Simulation summary

We ran r²SCAN+rVV10 on MgBe3Te4 in No. 31 and found that its energy of formation is -0.56 eV per atom.

We ran r²SCAN+rVV10, from the Fermi surface on Cd3In in No. 63 and found that its mean plasma frequency is 7.46 eV.

We ran r²SCAN on kesterite Ag2ZnSiSe4 and found that its energy of formation is -0.47 eV per atom.

We ran GGA-PBEsol on WMn2B4 in Immm and found that its phonon-limited resistivity at 300 K along the best direction is 10.15 μΩ cm, its mean spin polarisation of a current that phonons alone scatter is 38 %, its size of the mean spin polarisation of a current that phonons alone scatter is 38 % and its largest spin polarisation along any direction of a current that phonons alone scatter is 54 %.

When CsNb3O8 in No. 63 (temperature: 300) is calculated with Boltzmann equation in r²SCAN, the mean lattice thermal conductivity in r2SCAN at 300 K is 2.55 W/(m K), the lattice thermal conductivity in its worst direction at 300 K by the Boltzmann equation in r2SCAN is 1.00 W/(m K), the ratio of the best direction's lattice thermal conductivity to the worst's at 300 K by the Boltzmann equation in r2SCAN is 4.65, the mean width of the phonons, as a share of their frequency, at 300 K by the Boltzmann equation in r2SCAN is 2.78 % and the share of the lattice thermal conductivity that is tunnelling between modes at 300 K by the Boltzmann equation in r2SCAN is 12.71 %.

We ran HSE06 on NaInSeS in No. 160 and found that its calculated least direct gap is 2.33 eV.

We ran r²SCAN on Pm3Pd20P6 in Fm-3m and found that its logarithmic mean energy of the phonons that couple in r2SCAN is 11.2 meV, its London penetration depth without defects in r2SCAN is 82 nm, its coherence length without defects in r2SCAN is 237 nm, its spread of the superconducting gap over the Fermi surface in r2SCAN is 18 % and its product of λ and the phonons' mean square energy in r2SCAN is 171 meV².

We ran HSE06+D3 on YNbOTe2 in R-3m and found that its energy of formation is -1.80 eV per atom.